Simulation summary

r2SCAN gives monoclinic ordered K0.5Na0.5Mg0.875Cd0.125H3 (C2/m, no. 12) a mean atomic volume of 12.1 Å³ per atom. r2SCAN gives CaTi4Sn3O12 (Pmmn) an incompressibility of 79 GPa. r2SCAN gives a neutral Va_Pt center in rhombohedral Zn9Pt16Mg24 (R3m, no. 160) (platinum-rich environment) a formation energy E_f of 0.26 eV. r2SCAN gives orthorhombic Cs2TeO4 (Pnma, no. 62) a modulus of rigidity (G) of 7 GPa and a Young's modulus E of 19 GPa. r2SCAN gives trigonal Pd2Ir3Ta (P-3m1, no. 164) a mean atomic volume of 14.9 Å³ per atom. r2SCAN predicts that triclinic Ti4Cu3NaO12 (P-1, no. 2) has a magnetization M of 0.00 Bohr magnetons per atom. r2SCAN gives tetragonal Pt2PdCo3 (P4/mmm, no. 123) a mean atomic volume of 13.3 Å³ per atom. r2SCAN gives monoclinic Y12O12C4N8TeSe (P2/m, no. 10) a ρ_calc of 4.72 g cm⁻³, a signed distance to the hull of all other phases (positive above) of 25 meV/atom and an E_coh of 6.76 eV atom⁻¹.